First-principles data

1. tetragonal Tl4V3F10 (I4/mmm): HSE06 largest absolute integrated magnetization in any V atomic sphere 2.28 μB
2. hexagonal Ca6RhBi2 (P-62m): r²SCAN+rVV10 (remark: metallic, and in good metals electrons carry most of the heat) ratio of bulk modulus to shear modulus 1.68, longitudinal acoustic velocity 3.88 km s⁻¹, vt 2.24 km s⁻¹, average sound speed v_avg 2.48 km s⁻¹, Debye temp. 238 K, minimum lattice thermal conductivity κ_min 0.48 W/mK
3. tetragonal Mg14ZnMnO16 (P4/mmm): r²SCAN+U me* 0.37 m₀
4. orthorhombic Mg3Pd4Pt3P2 (Cmmm): r²SCAN average partial charge on magnesium by Bader partitioning 1.60 e, average partial charge on palladium by Bader partitioning -0.62 e, average partial charge on platinum by Bader partitioning -0.89 e, average partial charge on phosphorus by Bader partitioning 0.16 e
5. Hf6Zr3O (Cmc21): r²SCAN average volume of hafnium atoms by Bader partitioning 23.1 Å^3, average volume of zirconium atoms by Bader partitioning 19.4 Å^3, average volume of oxygen atoms by Bader partitioning 10.1 Å^3
6. cubic Ba2YHfO6 (Fm-3m): r²SCAN interband contribution to ε2 at 3 eV 0.07, interband contribution to ε2 at 5 eV 0.00
7. monoclinic BaRhPtBi2 (P21/m): r²SCAN+rVV10 ρλ along the worst axis 104 ×10⁻¹⁶ Ω m²
8. rhombohedral Tl2Nb6VCl18 (R-3): r²SCAN+U me* 20.00 m₀